Computed values

We ran r2SCAN on amorphous In56Sn19Zn19Ga6 oxide (remark: a learned potential made the glass) and found that its static k value is 15.7.
We ran r2SCAN on amorphous hafnium lanthanum oxynitride (Hf$_{0.59}$La$_{0.41}$O$_{0.806}$N$_{0.659}$) (remark: a learned potential made the glass) and found that its static k value is 24.0.
We ran r2SCAN on amorphous Al$_{0.67}$W$_{0.33}$O$_x$ (remark: a learned potential made the glass) and found that its static k value is 8.39.
When amorphous In$_{0.5}$Al$_{0.27}$Sn$_{0.23}$O$_x$ is calculated with r2SCAN (remark: a learned potential made the glass), the static k value is 14.7.
When amorphous Si$_{0.5}$Al$_{0.4}$Ti$_{0.1}$O$_x$ is calculated with r2SCAN (remark: a learned potential made the glass), the static k value is 6.53.
We ran r2SCAN on amorphous lanthanum aluminum oxide (Al/(La+Al) = 0.08) (remark: a learned potential made the glass) and found that its static k value is 25.7.
When amorphous Si83Zr17 oxynitride with 32% N is calculated with r2SCAN (remark: a learned potential made the glass), the static k value is 7.05.
When amorphous ZrTiO$_x$ (Zr:Ti = 61:39) is calculated with r2SCAN (remark: a learned potential made the glass), the static k value is 25.0.
When amorphous Nb$_{0.68}$La$_{0.32}$O$_x$ is calculated with r2SCAN (remark: a learned potential made the glass), the static k value is 21.4.
We ran r2SCAN on amorphous arsenic-sulfur (40 at.% As and 60 at.% S) (remark: a learned potential made the glass) and found that its static k value is 9.61.
When amorphous aluminum boron oxynitride (Al$_{0.61}$B$_{0.39}$O$_{1.036}$N$_{0.309}$) is calculated with r2SCAN (remark: a learned potential made the glass), the static k value is 7.15.
We ran r2SCAN on amorphous aluminum silicon oxynitride (Al$_{0.9}$Si$_{0.1}$O$_{0.997}$N$_{0.369}$) (remark: a learned potential made the glass) and found that its static k value is 8.71.
When amorphous Sn$_{0.45}$Zn$_{0.28}$Ga$_{0.19}$In$_{0.08}$O$_x$ is calculated with r2SCAN (remark: a learned potential made the glass), the static k value is 14.5.
We ran r2SCAN on amorphous Si67Al33 oxide (remark: a learned potential made the glass) and found that its static k value is 4.54.
We ran r2SCAN on amorphous Sn$_{0.46}$Mg$_{0.28}$Zn$_{0.14}$In$_{0.12}$O$_x$ (remark: a learned potential made the glass) and found that its static k value is 13.9.
We ran r2SCAN on amorphous silicon calcium oxynitride (Si$_{0.51}$Ca$_{0.49}$O$_{0.868}$N$_{0.428}$) (remark: a learned potential made the glass) and found that its static k value is 10.7.
We ran r2SCAN on amorphous Zn$_{0.72}$Ga$_{0.28}$O$_x$ (remark: a learned potential made the glass) and found that its static k value is 12.1.
When amorphous Ge$_{0.5}$Zn$_{0.4}$Ga$_{0.1}$O$_x$ is calculated with r2SCAN (remark: a learned potential made the glass), the static k value is 10.8.
We ran r2SCAN on amorphous Ta49Ti40Ga11 oxide (remark: a learned potential made the glass) and found that its static k value is 20.9.
We ran r2SCAN on amorphous Ti$_{0.6}$Ta$_{0.21}$Nb$_{0.19}$O$_x$ (remark: a learned potential made the glass) and found that its static k value is 28.5.
We ran r2SCAN on amorphous In$_{0.35}$Al$_{0.27}$Zn$_{0.2}$Sn$_{0.18}$O$_x$ (remark: a learned potential made the glass) and found that its static k value is 12.8.
We ran r2SCAN on amorphous Ge11Se84Te5 (remark: a learned potential made the glass) and found that its static k value is 8.77.
When amorphous Si$_{0.39}$Al$_{0.36}$P$_{0.25}$O$_x$ is calculated with r2SCAN (remark: a learned potential made the glass), the static k value is 4.55.
We ran r2SCAN on amorphous As24Se76 (remark: a learned potential made the glass) and found that its static k value is 9.12.
When amorphous Ge$_{0.44}$Te$_{0.24}$Se$_{0.18}$S$_{0.14}$ is calculated with r2SCAN (remark: a learned potential made the glass), the static k value is 21.6.
We ran r2SCAN on amorphous Se$_{0.43}$Ge$_{0.4}$As$_{0.17}$ (remark: a learned potential made the glass) and found that its static k value is 17.4.
When amorphous Al$_{0.5}$Hf$_{0.36}$Si$_{0.14}$O$_x$ is calculated with r2SCAN (remark: a learned potential made the glass), the static k value is 12.5.
We ran r2SCAN on amorphous Sn59Mg15Zn14In12 oxide (remark: a learned potential made the glass) and found that its static k value is 15.1.
When amorphous Si94Al6 oxynitride with 94% N is calculated with r2SCAN (remark: a learned potential made the glass), the static k value is 8.26.
We ran r2SCAN on amorphous Nb$_{0.61}$Zr$_{0.39}$O$_x$ (remark: a learned potential made the glass) and found that its static k value is 23.9.
When amorphous Ge44Se56 is calculated with r2SCAN (remark: a learned potential made the glass), the static k value is 16.3.
When amorphous In51Ge26Si23 oxide is calculated with r2SCAN (remark: a learned potential made the glass), the static k value is 11.0.